Calculated properties

crystal	system	theory	remark	result
SiO₂(101) (α-cristobalite, 4.9 single silanols/nm²)	band of the Hf-O stretch of OH bonded to Hf (the highest in wavenumber of 3 such; one mode per cell) at the reacting site after the step O-Hf(C5H5)(OH)2* + H2O → O-Hf(OH)3* + CpH (earlier: HfCp(NMe2)3 binds at O-H and loses NMe2 as HNMe2, then H2O replaces the grafted group's NMe2 with OH, releasing HNMe2 (twice)), 1.6 nm² cell	GGA-PBEsol	not checked against measurements; the product may have lower forms; less sure, as it couples to atoms that were held; rough, from few k-points	infrared intensity per cell, sum of the two in-plane polarizations 100 km/mol
otherwise H-covered Si(001)-2×1	band of the rock of SiH3 bonded to Si (mixed with the motion of the slab's own bonds; 4 modes per cell) at the reacting site after the step Si2H6(g) → SiH3* + SiH3* (at the two atoms of one dimer (bare Si and bare Si)), 2.4 nm² cell	rev-vdW-DF2	not checked against measurements; the product may have lower forms	integrated IR absorption intensity per cell, polarised along the surface normal 0.9 km/mol
hydroxylated monoclinic HfO₂(1̄11) slab carrying 2.3 bridging and 2.3 terminal OH groups per square nanometer	band of the bend of OH bonded to Hf and Zr (the higher in wavenumber of 2 such; one mode per cell) at the reacting site after the step O-H* + ZrCl4 → O-ZrCl3* + HCl, 1.3 nm² cell	r2SCAN+rVV10	not checked against measurements; the product may have lower forms	integrated IR absorption intensity per cell, polarised along the surface normal 68 km/mol
β-phase Si₃N₄ (0001) surface with areal densities of 6.0 NH₂/nm² and 6.0 NH/nm²	band of the wag of BH2 bonded to B and N (the lower in wavenumber of 2 such; 2 modes per cell) at the reacting site after the step N-H* + B2H6 → N-B2H5* + H2, 1.5 nm² cell	GGA-PBEsol	not checked against measurements; the product may have lower forms	integrated IR absorption intensity per cell, polarised along the surface normal 0.8 km/mol